Within harmonic transition-state theory on rev-vdW-DF2, the reaction BHF* → BF* + H* on Mo(110) (remark: this method missed its lab check on barriers) is found to have a log10 of the forward rate constant in s⁻¹ at 200 °C of 12.6, a log10 of the forward rate constant in s⁻¹ at 300 °C of 12.6, a log10 of the forward rate constant in s⁻¹ at 400 °C of 12.6 and a log10 of the reverse reaction rate per site in s⁻¹ at unit coverages and 300 °C of 10.2.
Al(N(CH3)2)F2* → Al(N(CH3)2)F* + F* on the Al-terminated Al3Ti(110) surface was studied in harmonic transition-state theory on optB88-vdW//rev-vdW-DF2 (remark: the same calculation in rev-vdW-DF2 missed its lab check on barriers), where its log10 of the forward rate constant in s⁻¹ at 200 °C equals 6.5, its log10 of the forward rate constant in s⁻¹ at 300 °C equals 7.7, its log10 of the forward rate constant in s⁻¹ at 400 °C equals 8.5, its log10 of the reverse reaction rate per site in s⁻¹ at unit coverages and 300 °C equals 11.8 and its base-10 logarithm of the reactive sticking coefficient at 300 °C equals 0.0.
Within harmonic transition-state theory on rev-vdW-DF2, CCHCC* → CHC* + C2* on Ru(10-15) (remark: this method missed its lab check on barriers) is found to have a log10 of the forward rate constant in s⁻¹ at 200 °C of 7.3, a log10 of the forward rate constant in s⁻¹ at 300 °C of 8.3, a log10 of the forward rate constant in s⁻¹ at 400 °C of 9.0 and a log10 of the reverse reaction rate per site in s⁻¹ at unit coverages and 300 °C of -1.2.
Within harmonic transition-state theory on rev-vdW-DF2, the reaction Ir(acac)* → Ir(CH3C(O)CC(CH3)O)* + H* on Ir(111) (acac: acetylacetonate) (remark: this method missed its lab check on barriers) is found to have a log10 of the forward rate constant in s⁻¹ at 200 °C of 5.1, a log10 of the forward rate constant in s⁻¹ at 300 °C of 6.5, a log10 of the forward rate constant in s⁻¹ at 400 °C of 7.6 and a log10 of the reverse reaction rate per site in s⁻¹ at unit coverages and 300 °C of 4.0.
Within harmonic transition-state theory on RPBE//rev-vdW-DF2, the elementary step CN* -> C* + N* on the Rh(211) surface is found to have a log10 of the forward rate constant in s⁻¹ at 200 °C of -3.5, a log10 of the forward rate constant in s⁻¹ at 300 °C of -0.7, a log10 of the forward rate constant in s⁻¹ at 400 °C of 1.4 and a log10 of the reverse reaction rate per site in s⁻¹ at unit coverages and 300 °C of -0.8.
the reaction cyclo[CH(SiI2)CHCHCHCH]* → cyclo[CH(SiI)CHCHCHCH]* + I* on Si-terminated C54-TiSi2(111) was studied in harmonic transition-state theory on optB88-vdW//rev-vdW-DF2 (remark: the same calculation in rev-vdW-DF2 missed its lab check on barriers), where its log10 of the forward rate constant in s⁻¹ at 200 °C equals 11.3, its log10 of the forward rate constant in s⁻¹ at 300 °C equals 11.5, its log10 of the forward rate constant in s⁻¹ at 400 °C equals 11.6 and its log10 of the reverse reaction rate per site in s⁻¹ at unit coverages and 300 °C equals 10.6.
the reaction CN* → C* + N* on Si-terminated IrSi(011) (axes b < a < c) was studied in harmonic transition-state theory on optB88-vdW//rev-vdW-DF2 (remark: the same calculation in rev-vdW-DF2 missed its lab check on barriers; the barrier may be too low, as DFT didn't follow the whole path), where its log10 of the forward rate constant in s⁻¹ at 200 °C equals -19.1, its log10 of the forward rate constant in s⁻¹ at 300 °C equals -13.5, its log10 of the forward rate constant in s⁻¹ at 400 °C equals -9.6 and its log10 of the reverse reaction rate per site in s⁻¹ at unit coverages and 300 °C equals 5.8.
the reaction Al(CH2CHCH2)(N(CH3)2)* → Al(N(CH3)2)* + CH2CHCH2* on Al/Rh-terminated RhAl(110) was studied in harmonic transition-state theory on RPBE//rev-vdW-DF2, where its log10 of the forward rate constant in s⁻¹ at 200 °C equals 9.9, its log10 of the forward rate constant in s⁻¹ at 300 °C equals 10.7, its log10 of the forward rate constant in s⁻¹ at 400 °C equals 11.2 and its log10 of the reverse reaction rate per site in s⁻¹ at unit coverages and 300 °C equals 5.8.
Within harmonic transition-state theory on RPBE//rev-vdW-DF2, the dissociation of adsorbed Ta(CO)2 into adsorbed Ta(CO) and CO on the Si-terminated TaSi2(10-12) surface (remark: the barrier may be too low, as DFT didn't follow the whole path) is found to have a log10 of the forward rate constant in s⁻¹ at 200 °C of 5.7, a log10 of the forward rate constant in s⁻¹ at 300 °C of 6.9 and a log10 of the forward rate constant in s⁻¹ at 400 °C of 7.7.
Within harmonic transition-state theory on RPBE//rev-vdW-DF2, the reaction MoOI* → MoO* + I* on Mo/Si-terminated tetragonal MoSi2(110) (remark: the saddle has no imaginary mode on a rigid slab) is found to have a log10 of the forward rate constant in s⁻¹ at 200 °C of -3.3, a log10 of the forward rate constant in s⁻¹ at 300 °C of -0.5, a log10 of the forward rate constant in s⁻¹ at 400 °C of 1.4 and a log10 of the reverse reaction rate per site in s⁻¹ at unit coverages and 300 °C of 9.3.
cleavage of bromine from surface-bound AlBrI, with AlI and Br both staying adsorbed, on Al3Ta(110) terminated by aluminum was studied in harmonic transition-state theory on RPBE//rev-vdW-DF2, where its log10 of the forward rate constant in s⁻¹ at 200 °C equals 7.6, its log10 of the forward rate constant in s⁻¹ at 300 °C equals 8.4 and its log10 of the forward rate constant in s⁻¹ at 400 °C equals 9.0.